DFT results

scalar-relativistic r²SCAN gives the isolated neutral B–Os diatomic system (lowest-energy electronic solution found, interaction potential in units of the bare nucleus–nucleus Coulomb energy) (remark: not checked against measurements) a screening function φ(0.2 Å) of 0.221, a screening function φ(0.25 Å) of 0.169, a screening function φ(0.3 Å) of 0.132, a screening function φ(0.35 Å) of 0.105, a screening function φ(0.4 Å) of 0.0831 and a screening function φ(0.45 Å) of 0.0665.
scalar-relativistic r²SCAN predicts that the isolated neutral Cl–Tl diatomic system (lowest-energy electronic solution found, interaction potential in units of the bare nucleus–nucleus Coulomb energy) (remark: not checked against measurements; lacks spin-orbit coupling, which matters here) has a screening function φ(1.6 Å) of 0.000833, a screening function φ(1.8 Å) of 0.000157, a screening function φ(2 Å) of -0.000222 and a screening function φ(2.2 Å) of -0.000429.
scalar-relativistic r²SCAN predicts that the isolated neutral He–Cl diatomic system (lowest-energy electronic solution found, interaction potential in units of the bare nucleus–nucleus Coulomb energy) (remark: not checked against measurements) has a screening function φ(2 Å) of 0.00139, a screening function φ(2.2 Å) of 0.000693, a screening function φ(2.4 Å) of 0.000329 and a screening function φ(2.6 Å) of 0.000148.
scalar-relativistic r²SCAN gives the isolated neutral Ne–Nb diatomic system (lowest-energy electronic solution found, interaction potential in units of the bare nucleus–nucleus Coulomb energy) (remark: not checked against measurements) a screening function φ(0.5 Å) of 0.0714, a screening function φ(0.6 Å) of 0.0480, a screening function φ(0.7 Å) of 0.0319, a screening function φ(0.8 Å) of 0.0218, a screening function φ(0.9 Å) of 0.0155 and a screening function φ(1 Å) of 0.0114.